Computed values

crystal  case  method  remark  CBM depth below vacuum [eV]
Al2SeS  sheet, two layers, turned 180°, Se over S  PW91  doubtful  4.2